- Pd8PtTe6 in Cm, No. 8, two dopants in close proximity: HISS (remark: doubtful: it includes the strain energy of another functional's geometry) pair interaction energy (negative = attractive) 0.127 eV